Calculated properties

InGaZnO4 (amorphous, quench rate = 270 K/ps), O atom (bonded to 1 In, 1 Ga and 2 Zn; 2.83 Å from the defect) at an O vacancy holding two H (charge 0; as two H on metals; the missing O was bonded to 2 In and 2 Zn; nearest metals Zn at 1.8 Å, Zn at 2.0 Å, In at 2.2 Å, Ga at 3.4 Å and Ga at 3.5 Å)
functional: LAK on r2SCAN geometries
remark: such values missed their lab check; a learned potential made the glass; includes a lasting rearrangement of the glass
¹⁷O NMR quadrupolar coupling parameter C_Q: 1.07 MHz